Simulation summary

compound & space group & case & functional & remark & result & experimental value \\
\hline
cubic SrSnO$_{3}$ & - & - & GGA-PBE & - & total (electronic + ionic) dielectric constant 90.1 & SrSnO3 (perovskite, Pnma): static permittivity = 18 (ceramic, 293 K, at 1 MHz) \\
Hf$_{3}$ZrV$_{2}$ & Fd$\bar{3}$m, no. 227 & - & GGA-PBE & - & lattice parameter a 12.29 Å & - \\
CoPdSi$_{2}$ & P2$_{1}$, no. 4 & - & LDA & - & electronic DOS in a window of about ±0.2 eV centered on the Fermi energy 0.429 states/eV per atom & - \\
HfZrNb2O8 & P-4m2 & +3% biaxial strain in the (001) plane & GGA-PBE & - & lattice parameter a 3.693 Å; c lattice constant 10.19 Å; density 6.968 g/cm3; nearest-neighbor distance averaged over all atoms 2.087 Å; minimum first-shell distance around Nb 2.074 Å; longest Nb–neighbour distance in the first coordination sphere 2.077 Å & - \\
ZrGeSi & Fdd2, no. 43 & - & GGA-PBE & - & cell volume per atom 17.4 A^3/atom & - \\
SnI$_{2}$ & - & free-standing 2D crystal & GGA-PBE & - & lowest zone-center optical phonon frequency (negative if imaginary) 56.61 cm-1 & - \\
AgTaO$_{3}$ & R$\bar{3}$c, no. 167 & -0.75% uniaxial deformation along [0001] & revTPSS & - & theoretical minimum direct band gap 1.899 eV & - \\
BaCaV$_{2}$O$_{6}$ & P4/mmm, no. 123 & - & SevenNet-0 (machine-learned potential) & - & bulk modulus B 146 GPa & - \\
orthorhombic PtGe & - & (001)-plane biaxial strain: +0.8% & GGA-PBEsol & - & electronic DOS in a window of about ±0.2 eV centered on the Fermi energy 0.239 states/eV per atom; E$_{strain}$ 1.354 meV per atom; average in-plane stress (tensile positive) 1.867 GPa & - \\
PtAl3 & P4/mmm & - & GGA-PBEsol & - & electronic DOS in a window of about ±0.2 eV centered on the Fermi energy 0.329 states/eV per atom; avg. Fermi velocity v$_{F}$ 8.420 10⁵ m/s & - \\
AlBNSb & P$\bar{6}$m2, no. 187 & - & rVV10 & doubtful: it relaxed to a cell whose proportions differ from the given one's by over 8% & cell volume per atom 18.2 A^3/atom & - \\
Bi1 Fe2 O6 Ti1 & R3, no. 146 & - & GGA-PBE & - & largest atomic spin magnetic moment 4.111 Bohr magnetons & - \\
Si & - & - & GFN1-xTB (tight binding) & - & empirical Vickers hardness estimate 7.066 GPa; longitudinal sound velocity v$_{l}$ (polycrystalline) 8.307 km s⁻¹; transverse sound velocity v$_{t}$ of the polycrystalline aggregate 4.697 km s⁻¹; Debye temperature from elastic wave velocities 555.1 K & Knoop hardness = 1150 kgf/mm² (cubic, 298 K), longitudinal speed of sound = 9 km/s (cubic), transverse speed of sound = 5.33 km/s, Debye temperature = 658 K (value at 0 K) \\
Au3Bi2PS6 & P-3m1 & - & GGA-PBE & - & formation enthalpy 0.08 eV atom⁻¹ & - \\
Nb2Zr2TiN5 & R-3m & - & GGA-PBEsol & - & cell volume per atom 10.7 A^3/atom & - \\
Mo$_{3}$WSe$_{8}$ & Imm2, no. 44 & (010)-plane biaxial strain: +1.2% & GFN1-xTB (tight binding) & - & cell volume per atom 20.2 A^3/atom & - \\